First-principles data

r²SCAN predicts that the phosphorus–beryllium complex (P_In–Be_In) in indium(III) phosphide (charge +1, Cs symmetry, local vibrational mode: the 7th highest of 14 found about its light atoms, mostly of atoms other than the defect's Be and P, in a phonon gap) (remark: further local modes may be missing; the cell may be too small) has a fractional contribution to the mode's kinetic energy from one P neighbor 2.27 Å from the defect P (top contributor of 2 such neighbors) of 0.34, a mode localisation by kinetic energy fraction on the more weakly participating of 2 P neighbours 2.27 Å from the defect's P of 0.32 and a proportion of the vibrational mode's kinetic energy localised on one phosphorus atom 2.28 Å from the defect's phosphorus of 0.22.